Relaxed structures from a DFT study of interstitial P at the Σ3 (111)[1-10] symmetric tilt grain boundary in bcc W; one P atom per 0.17 nm² of boundary, pulled along its normal at 0 K with the lateral lattice held, 30-site bicrystal 4.5 Å across at its narrowest with boundaries 14 Å apart

They can include metastable forms, forms that only their symmetry keeps from distorting, and reference structures, such as a clean host or a free molecule. Many lattices were held, and may come from another functional. Learned potentials proposed many of the starting structures, and made any amorphous part.

A periodic cell (2 P and 30 W atoms), relaxed in r2SCAN with the lattice held, which leaves a tensile stress of 24.9 GPa along z:
32
Lattice="4.4875 0 0 2.2437 3.8862 0 0 0 33.2721" pbc="T T T"
W 5.613 3.241 1.016
W 3.368 1.946 1.974
W 1.124 0.651 2.963
W 5.612 3.241 3.881
W 3.368 1.946 4.901
W 1.124 0.651 5.849
W 5.612 3.242 6.819
W 3.368 1.946 7.795
W 1.125 0.651 8.772
W 5.612 3.242 9.742
W 3.369 1.946 10.689
W 1.125 0.651 11.711
W 5.613 3.242 12.628
W 3.369 1.947 13.617
W 1.126 0.651 14.576
P 3.37 1.945 16.114
W 1.128 0.65 17.653
W 3.372 1.945 18.611
W 5.615 3.24 19.6
W 1.128 0.649 20.517
W 3.372 1.944 21.538
W 5.616 3.24 22.486
W 1.129 0.649 23.456
W 3.373 1.944 24.432
W 5.617 3.24 25.409
W 1.129 0.649 26.379
W 3.373 1.944 27.326
W 5.617 3.24 28.347
W 1.129 0.649 29.265
W 3.373 1.944 30.253
W 5.616 3.24 31.213
P 3.37 1.944 32.75

A periodic cell (2 P and 30 W atoms), relaxed in r2SCAN with the lattice held, which leaves a tensile stress of 29.5 GPa along z:
32
Lattice="4.4875 0 0 2.2437 3.8862 0 0 0 34.1181" pbc="T T T"
W 5.616 3.243 1.168
W 3.373 1.948 2.069
W 1.129 0.652 3.088
W 5.617 3.243 4.004
W 3.374 1.947 5.05
W 1.13 0.652 6.013
W 5.617 3.243 7.003
W 3.374 1.948 7.995
W 1.13 0.652 8.987
W 5.618 3.243 9.977
W 3.374 1.948 10.94
W 1.13 0.652 11.986
W 5.617 3.243 12.902
W 3.373 1.948 13.921
W 1.129 0.652 14.826
P 3.371 1.947 16.523
W 1.125 0.651 18.219
W 3.368 1.947 19.124
W 5.612 3.243 20.144
W 1.125 0.652 21.06
W 3.369 1.948 22.105
W 5.612 3.243 23.068
W 1.125 0.653 24.058
W 3.369 1.948 25.05
W 5.612 3.244 26.042
W 1.125 0.653 27.032
W 3.369 1.949 27.995
W 5.613 3.244 29.041
W 1.126 0.653 29.957
W 3.369 1.949 30.975
W 5.614 3.244 31.877
P 3.372 1.948 33.581

A periodic cell (2 P and 30 W atoms), relaxed in r2SCAN with the lattice held, which leaves a tensile stress of 30.8 GPa along z:
32
Lattice="4.4875 0 0 2.2437 3.8862 0 0 0 34.9639" pbc="T T T"
W 5.648 3.251 1.45
W 3.387 1.947 2.293
W 1.141 0.65 3.313
W 5.631 3.241 4.23
W 3.389 1.947 5.279
W 1.144 0.65 6.25
W 5.632 3.241 7.247
W 3.387 1.945 8.242
W 1.144 0.65 9.237
W 5.631 3.24 10.234
W 3.388 1.944 11.201
W 1.142 0.65 12.252
W 5.628 3.242 13.168
W 3.386 1.946 14.194
W 1.155 0.642 15.047
P 3.154 2.083 16.939
W 1.158 0.645 18.826
W 3.388 1.948 19.679
W 5.63 3.245 20.705
W 1.144 0.653 21.62
W 3.39 1.947 22.671
W 5.632 3.243 23.639
W 1.145 0.652 24.635
W 3.388 1.948 25.63
W 5.633 3.243 26.625
W 1.145 0.653 27.622
W 3.39 1.949 28.592
W 5.632 3.243 29.642
W 1.143 0.651 30.559
W 3.388 1.948 31.578
W 5.65 3.253 32.421
P 3.113 1.798 34.416
